Simulation summary

[HSE06@PBE] AlGa5P3As3 in Cm, -1% [100] uniaxial strain: theoretical band-gap energy = 1.8 eV
[PBE] SnMgP2 in I-42d: lowest zone-center optical phonon frequency (negative if imaginary) = 84.93 cm⁻¹
[LDA] LaScAlBiO6 in Pm: conduction-band effective mass = 1.01 m_0
[PBEsol] calcium hafnium sulfide in P3m1: calculated density = 4.894 g/cm³, average nearest-neighbour interatomic distance = 2.596 Å, a-axis length = 4.309 Å, unit-cell edge length c = 6.640 Å, average Ca-site bond length (8 nearest neighbors) = 2.975 Å
[PBEsol] Al2AsSb in P-4m2: reciprocal of the direction-averaged inverse hole effective mass = 0.186 m_0, Voigt–Reuss–Hill shear modulus = 33.18 GPa, E_Hill = 84.39 GPa, C11 = 112.5 GPa, C12 = 26.23 GPa
[MACE-MPA-0 (machine-learned potential)] Cr5TaN6 in P-6m2, ε_biax = -1.5% in the (0001) plane: mean atomic volume = 9 Å³/atom
[revPBE+D3(BJ)] zinc germanium nitride in P3m1: formation energy = 0.0 eV per atom
[r²SCAN] CrCoAgO4 in Imma: total magnetic moment per atom = 0.3 μB/atom